DFT results

formula; space group; system; method; net magnetic moment μ [μB per atom]
MnGa2Se4; I-4; spins up-down-up-down; PBEsol+U; 0.00
Mn3FeAl4; P4/mmm; -; DFT (r2SCAN); 0.97